We ran ωB97M-V/C-PCM//B3LYP-D4 on the aqueous cleavage of the Si-O bond of Si(OSiH3)2(O⁻)-OSiH3 (a cluster model of SiO2 in an alkali) by F⁻ (extra explicit waters: 3, etchant: 1 M, mechanism: associative) (remark: this method missed its lab check; continuum solvation is poor at so high a charge) and found that its Gibbs free energy of association of the separated reactants into the reactant complex at 25 °C is 20.4 kJ/mol, its first transition-state free energy referenced to the reactants at infinite separation (silicon–fluorine bond formation, 25 °C) is 60.8 kJ/mol, its ΔG(INT) vs. separated reactants (adduct, 25 °C) is 41.2 kJ/mol and its G_rel of the product complex (25 °C, reference: infinitely separated reactants) is 38.4 kJ/mol. When gas-phase ligand exchange between MoHF5 and SiH4 to form MoH2F4 and SiH3F is calculated with CCSD(T)//ωB97X-D3(BJ) (remark: not checked against measurements; a species has a lower, rearranged form), the H(products) − H(reactants) at 298 K is -81.8 kJ/mol. We ran r2SCAN meta-GGA on copper dialuminide (CuAl2) (No. 140) (C16, [1-11](110) shear, all other σ_ij = 0) and found that its shear-induced dilatation at 18.4% shear strain is 0.7 %, its shear-induced dilatation at 19.2% shear strain is 0.9 %, its shear-induced dilatation at 21% shear strain is 1.0 %, its shear-induced dilatation at 22.8% shear strain is 1.2 % and its shear-induced dilatation at 24.5% shear strain is 1.3 %. When the complex formed by a phosphorus atom occupying a tellurium lattice site and an aluminum atom occupying a zinc lattice site (PTe–AlZn) in zinc telluride (ZnTe) (No. 216) (charge 0, C3v symmetry, local vibrational mode: the 4th highest of 6 found about its light atoms, shared by the defect's Al and P) is calculated with r2SCAN meta-GGA (remark: the defect has a further local mode, which wasn't calculated; further local modes may be missing), the fraction of the mode's kinetic energy localized on the defect's P atom is 0.28, the fraction of the mode's kinetic energy localized on the defect's Al atom is 0.27, the maximum kinetic energy distribution (KED) fraction among the 3 zinc atoms 2.36 Å from the defect's phosphorus is 0.12, the kinetic energy fraction of the mode localized on the 2nd largest contributor of the 3 Zn neighbors at 2.36 Å from the defect P is 0.12, the fraction of the mode's kinetic energy on a Zn atom 2.36 Å from the defect's P atom (3rd largest fraction among 3 such atoms) is 0.12 and the displacement angle θ relative to ⟨111⟩ (defect P) is 0 °. We ran LAK on r²SCAN geometries on an O atom (bonded to 3 In and 1 Ga; 2.58 Å from the defect) at an O vacancy with one H 2.3 Å away (charge -1; as H on metal; the missing O was bonded to 3 In; the metals nearest to the vacant site are In at 1.3 Å, In at 2.0 Å, In at 2.5 Å, In at 3.7 Å and In at 3.8 Å) in amorphous In-Ga oxide (In:Ga = 3:1) (remark: such values missed their lab check; a learned potential made the glass; the structure isn't a minimum in HSE06; it may ionize in a larger cell; metals trap two of the electrons, and in HSE06 such forms are almost never as stable as charge +1) and found that its ¹⁷O quadrupolar coupling constant C_Q is 2.52 MHz. When the band of the bend of OH bonded to Si (mixed with the Si-O stretch of OH bonded to Si; motion of the slab's own bonds; 2 modes per cell) at the reacting site after the step O-MoOCl3* + H → O-MoOCl2* + HCl (earlier: MoOCl4 binds at O-H and loses Cl as HCl) on (101) surface of α-cristobalite SiO2 with 4.9 Q³ silanols/nm² (supercell cross-section 1.6 nm²) is calculated with rev-vdW-DF2 (remark: not checked against measurements; the product may have lower forms), the per-cell infrared absorption intensity for light polarized normal to the surface is 260 km/mol. When a single Ni adatom at a close-packed step of Ir(100) is calculated with transition-state theory on r²SCAN+rVV10 (remark: this method missed its lab check on barriers; functionals disagree on its spin; the prefactor is assumed, and may be tenfold off), the exchange rate per path for step descent at 25 °C is 3.2e-16 s⁻¹, the exchange rate per path for step descent at 100 °C is 1.4e-10 s⁻¹, the exchange rate per path for step descent at 250 °C is 0.00038 s⁻¹ and the exchange rate per path for step descent at 400 °C is 1.4 s⁻¹. When a nickel atom occupying an aluminum lattice site (NiAl) in platinum dialuminide (PtAl2) (No. 225) (element-rich limits at μ_i = μ_i(pure element) or where a vacancy formation energy reaches zero, other compounds neglected) is calculated with PBEsol on r²SCAN geometries (remark: not checked against measurements), the defect formation energy of dissolved Ni, Pt-rich chemical potentials, bulk Ni reference is 0.15 eV and the defect formation energy of dissolved Ni, Al-rich chemical potentials, bulk Ni reference is 1.44 eV.